{"formula": "MnRh8Pt2", "sg": "C2/m", "xc": "DFT-r2SCAN", "formation energy [eV per atom]": -0.10}
{"formula": "Ag2CdSnSe4", "sg": "Pm", "xc": "r²SCAN+rVV10", "formation energy [eV per atom]": -0.33, "experiment": "Ag2CdSnSe4 (orthorhombic, Cmc21): formation enthalpy -300.8 kJ/mol (298 K, EMF)"}